First-principles data

monoclinic HfO2(-111) hydroxylated to 2.3 bridged and 2.3 terminal OH groups/nm², O atom (bonded to C and Si; accepting an H bond from O) of intact adsorbed Si(nPr)(OMe)3, coverage 0.76 × 10¹⁴ cm⁻²; r²SCAN ΔSCF on r²SCAN+rVV10 geometries (remark: its lab check passed, but had no case like this); core-level O 1s binding energy (from the vacuum level of the adsorbate-free surface, calibrated to one measured line): 537.23 eV; core-level O 1s binding-energy shift (relative to the substrate's own line): 2.03 eV; initial-state part of the O 1s shift (relative to the substrate's own line): 0.61 eV; final-state (screening) part of the O 1s shift (relative to the substrate's own line): 1.42 eV
hydroxylated α-Al2O3(0001) termination with 15.3 μ-OH/nm²; r²SCAN ΔSCF on r²SCAN+rVV10 geometries; core-level O 1s binding energy (interior line, about 4 Å deep, from the vacuum level, calibrated to one measured line): 534.24 eV
OH- and H-passivated Si(100)-2×1 (one of each per dimer, OH lining one side of the row and H the other), O atom (in C3H6O2; bonded to C, and to Si of the surface) of reacted EtCOOH (inserted into a surface Si-Si bond), coverage 0.85 × 10¹⁴ cm⁻²; HSE06 ΔSCF on r²SCAN+rVV10 geometries (remark: other products may be lower); core-level O 1s binding energy (from the vacuum level of the adsorbate-free surface, calibrated to one measured line): 536.31 eV
InGaZnO4 (amorphous, bare surface), O atom (bonded to H and C, and to Zn of the surface; donating an H bond to O) of intact adsorbed MeOH, coverage 0.86 × 10¹⁴ cm⁻²; PBEsol ΔSCF on r²SCAN+rVV10 geometries (remark: its lab check passed, but had no case like this; one small patch, and a learned potential made the glass); core-level O 1s binding energy (from the vacuum level of the adsorbate-free surface, calibrated to one measured line): 539.05 eV; core-level O 1s binding-energy shift (relative to the substrate's own line): 2.96 eV
bare hexagonal La2O3(0001), surface O atom (bonded to 3 La, and to Mo of the adsorbate; 0.1 Å below the adsorbate-free surface's top heavy atom) beside the adsorbed product of the step MoO2Cl2 → MoO2Cl* + Cl*, coverage 0.83 per nm²; r²SCAN ΔSCF on r²SCAN+rVV10 geometries (remark: its lab check passed, but had no case like this; the product may have lower forms; a little less sure, as it converged slowly); core-level O 1s binding energy (from the vacuum level of the adsorbate-free surface, calibrated to one measured line): 533.52 eV
clean Ru(0001), O atom (in ClMoO2; bonded to Mo, and to Ru of the surface; one of 2 alike) of the adsorbed product of the step MoO2Cl2 → MoO2Cl* + Cl*, coverage 0.99 × 10¹⁴ cm⁻²; RPBE ΔSCF on r²SCAN+rVV10 geometries (remark: its lab check passed, but had no case like this; the product may have lower forms); core-level O 1s binding energy (from the Fermi level, calibrated to one measured line): 530.01 eV
amorphous SiO2 with a surface OH density of 4.1 nm⁻², surface O atom (bonded to Si, and to Si of the adsorbate; 0.4 Å below the adsorbate-free surface's top heavy atom) beside the adsorbed product of the step O-H* + Si(nPr)Cl3 → O-SiCl3* + C3H8, coverage 0.69 × 10¹⁴ cm⁻²; HSE06 ΔSCF on r²SCAN+rVV10 geometries (remark: its lab check passed, but had no case like this; one small patch, and a learned potential made the glass; the surface is metastable, as it has a lower form; the product may have lower forms); core-level O 1s binding energy (from the vacuum level of the adsorbate-free surface, calibrated to one measured line): 538.52 eV; core-level O 1s binding-energy shift (relative to the substrate's own line): 0.35 eV
Ir(111), with a quarter layer of O in fcc hollows (2×2), O atom (bonded to H and C, and to Ir of the surface; donating an H bond to O) of intact adsorbed iPrOH, coverage 0.98 per nm²; PBEsol ΔSCF on r²SCAN+rVV10 geometries; core-level O 1s binding energy (from the Fermi level, calibrated to one measured line): 532.75 eV
bare (-111) surface of monoclinic ZrO2, surface O atom (bonded to 2 Zr, and to Si of the adsorbate; 0.1 Å above the adsorbate-free surface's top heavy atom) beside reacted SiH2Cl2 (split into ClH2Si (on O and Zr) and Cl (on Zr)), coverage 0.75 × 10¹⁴ cm⁻²; r²SCAN ΔSCF on r²SCAN+rVV10 geometries (remark: its lab check passed, but had no case like this; other products may be lower); core-level O 1s binding energy (from the vacuum level of the adsorbate-free surface, calibrated to one measured line): 536.41 eV; core-level O 1s binding-energy shift (relative to the substrate's own line): 1.26 eV; initial-state part of the O 1s shift (relative to the substrate's own line): 0.43 eV; final-state (screening) part of the O 1s shift (relative to the substrate's own line): 0.83 eV
bare MgO(100), O atom (bonded to C, and to Mg of the surface; O-C 1.24 Å, O-surface Mg 2.10 Å) of intact adsorbed W(CO)6, coverage 0.71 per nm²; r²SCAN ΔSCF on r²SCAN+rVV10 geometries (remark: its lab check passed, but had no case like this); core-level O 1s binding energy (from the vacuum level of the adsorbate-free surface, calibrated to one measured line): 535.80 eV; core-level O 1s binding-energy shift (relative to the substrate's own line): 1.93 eV; initial-state part of the O 1s shift (relative to the substrate's own line): 1.97 eV; final-state (screening) part of the O 1s shift (relative to the substrate's own line): -0.04 eV
Mo(110), with half a layer of O in threefold hollows (2×1), surface O atom (bonded to 3 Mo, and to Si of the adsorbate; 0.2 Å above the adsorbate-free surface's top heavy atom; one of 2 alike) beside reacted trisilylamine (split into H6NSi3 (on Mo and O) and 3 × H (on Mo)), coverage 0.89 per nm²; r²SCAN ΔSCF on r²SCAN+rVV10 geometries (remark: its lab check passed, but had no case like this; other products may be lower); core-level O 1s binding energy (from the Fermi level, calibrated to one measured line): 531.62 eV
clean Cu(111), O atom (bonded to 3 Cu of the surface) of the adsorbed product of the step RuO4 → RuO3* + O*, coverage 1.14 × 10¹⁴ cm⁻²; r²SCAN ΔSCF on r²SCAN+rVV10 geometries (remark: its lab check passed, but had no case like this; the product may have lower forms); core-level O 1s binding energy (from the Fermi level, calibrated to one measured line): 528.68 eV
hydroxylated rutile SnO2(110), with 4.7 terminal OH and 4.7 bridging OH per nm², surface O atom (bonded to 3 Sn; 2.2 Å below the surface's top heavy atom; one of 6 alike); PBEsol ΔSCF on r²SCAN+rVV10 geometries (remark: its lab check passed, but had no case like this); core-level O 1s binding energy (from the vacuum level, calibrated to one measured line): 535.96 eV; core-level O 1s binding-energy shift (relative to the substrate's own line): 0.02 eV
bare, unpassivated NiSi(010) (space group No. 62, Pnma setting, b shortest), O atom (bonded to H and C, and to Si of the surface; donating an H bond to O) of intact adsorbed acetylacetone (enol), coverage 0.89 × 10¹⁴ cm⁻²; RPBE ΔSCF on r²SCAN+rVV10 geometries (remark: its lab check passed, but had no case like this; the thin slab distorts; the surface is metastable, as it has a lower form); core-level O 1s binding energy (from the Fermi level, calibrated to one measured line): 533.29 eV
bare GaAs(110), O atom (bonded to H and C, and to Ga of the surface) of intact adsorbed EtOH, coverage 0.74 per nm²; PBEsol ΔSCF on r²SCAN+rVV10 geometries (remark: its lab check passed, but had no case like this); core-level O 1s binding energy (from the vacuum level of the adsorbate-free surface, calibrated to one measured line): 538.36 eV
amorphous Ta2O5 with a surface OH density of 4.7 nm⁻², surface O atom (bonded to H and Ta, and to Ti of the adsorbate; 1.0 Å below the adsorbate-free surface's top heavy atom) beside the adsorbed product of the step O-H* + Ti(NMe2)4 → O-Ti(NMe2)3* + HNMe2, coverage 0.79 × 10¹⁴ cm⁻²; PBEsol ΔSCF on r²SCAN+rVV10 geometries (remark: its lab check passed, but had no case like this; one small patch, and a learned potential made the glass; the surface is metastable, as it has a lower form; the product may have lower forms); core-level O 1s binding energy (from the vacuum level of the adsorbate-free surface, calibrated to one measured line): 536.07 eV; core-level O 1s binding-energy shift (relative to the substrate's own line): 0.73 eV
TiN(001)–amorphous Al2O3–TiN(001) junction with O added at an areal density of 5.2 nm⁻², O atom (bonded to 1 Ti at 1.70 Å and 1 Al at 1.84 Å with an angle of 172°; 1.9 Å into the amorphous Al2O3 from the electrode's outer plane) in a stack; LAK ΔSCF on r²SCAN geometries (remark: atoms' shifts narrowly missed their lab check; one small model of the interface; the stack has a lower, rebuilt form; the oxide's binding energies are probably too high); core-level O 1s binding energy (from the Fermi level, calibrated to one measured line): 529.35 eV
La-doped HfO2/SiO2 bilayer on the Si(001) substrate, mean line of the regular O atoms inside the amorphous SiO2 on the channel's lower face in a stack; PBEsol ΔSCF on HSE06 geometries (remark: one small model of the interface; includes this model's interface dipole); core-level O 1s binding energy (from the valence band maximum of Si, calibrated to one measured line): 532.37 eV
clean GaN(10-10) surface, O atom (bonded to H and C; donating an H bond to N) of intact adsorbed acetic acid, coverage 1.01 × 10¹⁴ cm⁻²; r²SCAN ΔSCF on r²SCAN+rVV10 geometries (remark: its lab check passed, but had no case like this; at best metastable, as a reacted form is lower); core-level O 1s binding energy (from the vacuum level of the adsorbate-free surface, calibrated to one measured line): 536.44 eV
Al2O3 on Si(001) with an interfacial SiO2 layer, mean line of the regular O atoms inside the amorphous SiO2 on the channel's upper face in a stack; HSE06 ΔSCF (remark: one small model of the interface); core-level O 1s binding energy (from the valence band maximum of Si, calibrated to one measured line): 532.27 eV
clean Ta(110), O atom (bonded to H and C, and to 2 Ta of the surface) of intact adsorbed MeOH, coverage 0.81 × 10¹⁴ cm⁻²; PBEsol ΔSCF on r²SCAN+rVV10 geometries (remark: at best metastable, as a reacted form is lower); core-level O 1s binding energy (from the Fermi level, calibrated to one measured line): 533.87 eV
H/Si0.5Ge0.5(100)-(2×1) with two H per dimer, one on each atom, O atom (in Cl2HMoO; bonded to Mo) of reacted MoO2Cl2 (split into Cl2HMoO (with H from the slab, on Ge) and O (on Si)), coverage 0.82 × 10¹⁴ cm⁻²; r²SCAN ΔSCF on r²SCAN+rVV10 geometries (remark: its lab check passed, but had no case like this; one random arrangement of the alloy; other products may be lower; less sure, as electrons probably drifted into a level that the hole pulls down); core-level O 1s binding energy (from the vacuum level of the adsorbate-free surface, calibrated to one measured line): 536.00 eV
(0001) face of wurtzite-structure ZnO after hydroxylation, carrying 5.6 OH bridges per nm², surface O atom (bonded to H and Zn, and to Mo of the adsorbate; 0.7 Å above the adsorbate-free surface's top heavy atom) beside the adsorbed product of the step O-H* + MoO2Cl2 → O-MoO2Cl* + HCl, coverage 0.92 × 10¹⁴ cm⁻²; HSE06 ΔSCF on r²SCAN+rVV10 geometries (remark: its lab check passed, but had no case like this; the slab has an unscreened polarization field; the slab's own field lowers the top's lines by roughly 0.2 eV against the substrate's; the product may have lower forms); core-level O 1s binding energy (from the vacuum level of the adsorbate-free surface, calibrated to one measured line): 535.52 eV; core-level O 1s binding-energy shift (relative to the substrate's own line): 2.40 eV
MIM structure with a monoclinic HfO2(010) dielectric, TiN(001) electrodes and 3.7 × 10¹⁴ cm⁻² of excess O, O atom (bonded to 1 Mg at 1.96 Å and 2 Hf at 1.96 to 2.06 Å; bonded to the added Mg; 4.2 Å into the monoclinic HfO2(010) from the electrode's outer plane) at Mg on Hf's site (3.2 Å into the monoclinic HfO2(010) from the electrode's outer plane) in a stack; LAK ΔSCF on r²SCAN geometries (remark: atoms' shifts narrowly missed their lab check; one small model of the interface; the oxide's binding energies are probably too high); core-level O 1s binding energy (from the Fermi level, calibrated to one measured line): 530.10 eV